Simulation summary

At the DFT-r2SCAN level, Mg2Hg2ZnTe5 (I-4m2) shows a conduction-band effective mass of 0.10 mₑ.
At the MACE-MPA-0 (machine-learned potential) level, SrInB2O6 (R-3) shows a lowest q = 0 optical phonon frequency ν_opt (minus sign if imaginary) of 91.73 1/cm.
According to DFT-PBEsol, Na2TiWN4 (No. 82) has a lowest q = 0 optical phonon frequency ν_opt (minus sign if imaginary) of 128.7 1/cm, an ε_∞ (isotropic average) of 6.424, a zero-frequency electronic refractive index (directional average) of 2.535 and a birefringence (n_e − n_o) of 0.209.
At the AM05 level, PbMgS2 (No. 156) (under an applied pressure of 8 GPa) shows a computed direct gap E_g,dir of 1.010 eV.
At the DFT-PBEsol level, FePt5 (Cmmm) (spins alternating (001) planes) shows a mean atomic volume of 14.5 Å³/atom.
According to DFT-r2SCAN, MoSi2-type Ti2Pd (+1% uniaxial strain parallel to [001]) has an average strain perpendicular to the loading direction of -0.384 %.
At the DFT-PBEsol level, Co4FePtNi12 (No. 2) (-1% uniaxial strain parallel to [100]) shows a DOS near E_F (about ±0.4 eV) of 1.216 states/eV per atom, a spin polarisation of the electronic states near the Fermi level of -63.34 %, a maximum site-projected spin moment of 2.718 Bohr magnetons, a total energy per atom referenced to zero strain of 1.044 meV atom⁻¹ and a σ_uniaxial (tensile > 0) of -3.101 GPa.
According to revM06, CsUF6 (No. 148) has a total magnetic moment per atom of 0.12 Bohr magnetons per atom.
According to LDA+U, UNCl (P4/nmm) (+3% uniaxial strain along [001], other dimensions held) has a total magnetic moment per atom of 0.67 Bohr magnetons per atom.
According to AM05, Bi3O4Br (P4/mmm) has a computed direct gap E_g,dir of 1.569 eV.
At the DFT-r2SCAN level, NiAg4Al5 (No. 156) ((0001)-plane biaxial strain: -3%, cell clamped out of plane) shows a DOS near E_F (about ±0.2 eV) of 0.345 states/eV per atom and an average in-plane stress (σ_xx + σ_yy)/2 (tensile > 0) of -9.035 GPa.
At the BEEF-vdW level, Mg2GaSbN4 (Pmc21) shows an E − E(Pmn21 ordering) of 52.76 meV atom⁻¹.
At the r2SCAN-L level, CuSb2PtO6 (R3) shows a DOS near E_F (about ±0.2 eV) of 0.538 states/eV per atom.
At the DFT-r2SCAN level, LiYbO2 (No. 141) (remark: doubtful) shows a directionally averaged hole effective mass (harmonic mean) of 0.834 mₑ.
At the DFT-PBEsol level, cubic Laves phase HfNi2 shows a DOS near E_F (about ±0.2 eV) of 0.648 states/eV per atom, a G_H of 93.25 GPa, a Hill Young's modulus E_H of 241.7 GPa, an elastic stiffness constant C11 of 307.3 GPa, an elastic stiffness constant C12 of 142.5 GPa and an elastic stiffness constant C44 of 101.3 GPa.
At the DFT-r2SCAN level, BaAg4Se3 (No. 63) shows a mean atomic volume of 24.2 Å³/atom.
At the DFT-HSE06 level, Ge3Sn2SeTe4 (Imm2) (+3% biaxial strain in the (001) plane) shows a unit-cell parameter a of 4.340 Å, a b of 6.289 Å, a c-axis length of 21.86 Å, a density of 5.815 g/cc, a mean distance to the closest neighbouring atom of 2.855 Å and a shortest Te–X distance (X in the first shell) of 2.810 Å.
According to HSE06+D3(BJ), TaSe5 (No. 63) (under an applied pressure of 4.5 GPa) has a DOS near E_F (about ±0.4 eV) of 0.223 states/eV per atom.
According to DFT-PBEsol, MnNi5Ga6 (No. 71) (remark: not the ground state) has a total magnetic moment per atom of 0.15 Bohr magnetons per atom.
According to DFT-r2SCAN, Ba4AsTe2I (No. 139) has a density of 4.858 g/cc, a mean distance to the closest neighbouring atom of 3.377 Å, a unit-cell parameter a of 6.977 Å, a c-axis length of 14.13 Å and an average distance from the As site to its 6 nearest neighbors of 3.385 Å.
At the DFT-r2SCAN level, Li2AgSb (No. 38) (using the In2AgSb cell parameters) shows a computed band-gap energy of 0.00 eV.
At the PET-OMAD-S+D3(BJ) (machine-learned potential) level, ordered In0.8Al0.1Ga0.1P0.6Sb0.4 (No. 5) (shear strain of +1.5% between the [100] and [010] directions) shows a total energy per atom referenced to zero strain of 0.649 meV atom⁻¹ and a shear stress component of 0.492 GPa.
According to PET-MAD-S 1.6+D3(BJ) (machine-learned potential), LaY3Hf4O14 (R-3m) (-1.5% biaxial strain in the (0001) plane) has a mean atomic volume of 12.9 Å³/atom.
At the DFT-r2SCAN level, NbMo2Ni (No. 166) shows a unit-cell parameter a of 2.735 Å, a c-axis length of 28.16 Å, a density of 9.381 g/cc and a mean distance to the closest neighbouring atom of 2.663 Å.